First-principles data

low-density a-InGaZnO4 (ρ = 4.75 g/cm³), Ga atom (bonded to 4 O at 1.83 to 1.90 Å), defect-free, melt-quenched sample 7 | LAK on r²SCAN geometries (remark: such values missed their lab check; a learned potential made the glass) | ⁷¹Ga quadrupole coupling constant (C_Q) -18.3 MHz
Al-Ti compound Al2Ti [Cmmm, no. 65], chlorine displaced off-center from the aluminum lattice site, Wyckoff 2d Al site, lattice parameter a smaller than b | PBEsol (remark: not checked against measurements) | formation energy relative to the most stable Cl site in the extreme Al-rich limit, where a native defect has zero formation energy 1.77 eV | formation energy relative to the most stable Cl site in the extreme Ti-rich limit, where a native defect has zero formation energy 0.11 eV | relative formation energy of Cl (most stable site = 0) at chemical potentials midway between the two limits 0.67 eV
silyl-transfer reaction TiCl4 + SiH2Cl2 → Ti(SiHCl2)Cl3 + HCl in the gas phase | PBE0-D3(BJ)//ωB97X-D3(BJ) (remark: not checked against measurements) | Δ‡H at 298 K (singlet PES, referenced to separated reactants) 171.3 kJ/mol
gaseous Pt(CO)2(PF3), name: dicarbonyl(trifluorophosphine)platinum | ωB97X-D3(BJ) | center–ligand internuclear distance R(Pt–C) 1.950 angstrom | distance between Pt and P 2.209 angstrom | θ_C-Pt-C 125 degrees | smallest C–Pt–P valence angle 117 degrees | largest carbon–platinum–phosphorus bond angle 118 degrees